Simulation summary

alpha-VSO$_5$ (#85) (AFM, alternating (100) planes) was studied in GGA-PBE, where its largest atomic spin magnetic moment equals 1.142 μB.
Within PET-MAD-S 1.6 (machine-learned potential), orthorhombic PdPt$_2$Se$_3$ (#36) is found to have a cell volume per atom of 19.7 A^3/atom.
Within optB88-vdW, Pb2SSe (R-3m) is found to have a formation enthalpy of -0.69 eV/atom.
cubic CsSb$_2$Se$_6$ (#227) (at a pressure of 3 GPa) was studied in CHGNet 0.3.0 (machine-learned potential), where its cell volume per atom equals 30.5 A^3/atom.
hexagonal Ta$_4$NbVN$_6$ (#174) was studied in LDA, where its density of states within about 0.4 eV of the Fermi energy equals 0.208 states/eV per atom.
Within PBE+D3(BJ), monoclinic ordered W$_{0.75}$Mo$_{0.25}$Se$_{1.5}$Te$_{0.5}$ (#6) (-0.8% (001) biaxial strain) is found to have a calculated energy band gap of 0.78 eV.
Within GGA-PBE, orthorhombic NbMoO$_5$ (#38) (uniaxial strain ∥ [001]: -1%) is found to have a calculated energy band gap of 0.00 eV.
orthorhombic ordered Hf$_{0.25}$Ti$_{0.75}$Si$_2$ (#21) was studied in LDA, where its formation enthalpy equals -0.63 eV/atom.
Within GGA-PBE, CdZnO2 (R3m) (+2% uniaxial strain along [0001]) is found to have a cell volume per atom of 14.7 A^3/atom.
Within GGA-PBE, Ge5STe4 (I4/mmm) (at 1 GPa) is found to have a cell volume per atom of 25.4 A^3/atom.
Within RPBE, tetragonal BaWSb$_2$ (#139) is found to have a density of states within about 0.2 eV of the Fermi energy of 0.465 states/eV per atom.
orthorhombic HAlO$_2$ (#31) was studied in HSE06@PBE, where its calculated E$_g$ (direct) equals 7.818 eV.
Within LDA, PbCaTi2O6 (P4/mmm) is found to have a cell volume per atom of 11.4 A^3/atom.
Within MACE-MPA-0 (machine-learned potential), hexagonal ordered IrNiGe$_{0.5}$Si$_{0.5}$ (#187) (remark: without LO-TO splitting) is found to have a maximum zone-center phonon frequency (no LO-TO splitting) of 334 cm⁻¹.
Within HSE, 3C-SiC is found to have a calculated E$_g$ (direct) of 5.699 eV. Measurements on it find a smallest direct gap of 6.0 eV (cubic, 300 K).
Within PET-OMat-S+D3(BJ) (machine-learned potential), Al4TeSeS2 (P3m1) is found to have a cell volume per atom of 24.1 A^3/atom.
elpasolite (K$_2$NaAlF$_6$) (-2.25% (111) biaxial strain) was studied in r²SCAN, where its calculated energy band gap equals 8.37 eV.
rhombohedral In$_2$Al$_2$O$_3$S$_3$ (#146) was studied in GGA-PBE, where its cell volume per atom equals 15.0 A^3/atom.
Within r²SCAN, tetragonal Li$_5$AgO$_2$S (#123) (uniaxial strain ∥ [100]: -1.5%) (remark: doubtful) is found to have an effective mass of electrons of 0.84 mₑ.
Within PBE+D3(BJ), trigonal ordered Ti$_{0.25}$Zr$_{0.75}$S$_{0.25}$Se$_{1.75}$ (#156) is found to have a mass density of 5.455 g cm⁻³, an average nearest-neighbor distance of 2.629 Å, an a-axis lattice constant of 3.666 Å, a c lattice constant of 23.71 Å and a ⟨d⟩ from the Ti site to its 6 NNs of 2.580 Å.
tetragonal SiTa (#119) was studied in PW91, where its density of states within about 0.2 eV of the Fermi energy equals 0.538 states/eV per atom.
HfMo2TiO8 (P2/m) (+1% uniaxial strain along [001]) was studied in r²SCAN, where its cell volume per atom equals 11.5 A^3/atom.
HfTaPd2Si4 (Pm) (-1% biaxial strain in the (100) plane) was studied in TPSS, where its density of states within about 0.2 eV of the Fermi energy equals 0.331 states/eV per atom.
PtNiGeSi (Pm) was studied in PET-OMat-S (machine-learned potential), where its lowest zone-centre optic mode frequency (negative when imaginary) equals 77.03 cm⁻¹.
Within MACE-MPA-0 (machine-learned potential), VPtTe4 (P2/m) (-2.4% biaxial strain in the (001) plane) is found to have a cell volume per atom of 26.4 A^3/atom.
orthorhombic BaPbTi$_2$O$_6$ (#44) (-1% (001) biaxial strain) was studied in PET-MAD-S 1.6 (machine-learned potential), where its cell volume per atom equals 12.6 A^3/atom.
trigonal Ga$_2$ScB$_3$N$_6$ (#156) was studied in GGA-PBE, where its calculated E$_g$ (direct) equals 2.441 eV.
rhombohedral Y$_2$O$_3$ (#167) was studied in GGA-PBE, where its effective mass of electrons equals 0.50 mₑ.
tetragonal ordered Al$_{0.5}$In$_{0.5}$N (#123) (at a pressure of 3 GPa) was studied in GGA-PBEsol, where its cell volume per atom equals 10.8 A^3/atom.
Within rev-vdW-DF2, trigonal GaB$_5$N$_5$As (#156) is found to have a density of states within about 0.4 eV of the Fermi energy of 0.284 states/eV per atom.
Within HSE, trigonal InAl$_2$P$_2$As (#156) is found to have a calculated E$_g$ (direct) of 2.547 eV.
Within GGA-PBEsol, a two-dimensional crystal of ordered W$_{0.5}$Mo$_{0.5}$Se$_2$ is found to have an effective mass of electrons of 0.45 mₑ.